{"compound": "dizirconium carbide", "space_group": "P-31m, No. 162", "method": "WC", "average DOS within approximately ±0.2 eV of the Fermi level [states/eV per atom]": 1.030}
{"compound": "YMgLaAg", "space_group": "F-43m, No. 216", "method": "DFT-HSE06", "remark": "doubtful: it includes the strain energy of another functional's geometry", "ΔHf [eV/atom]": -0.17}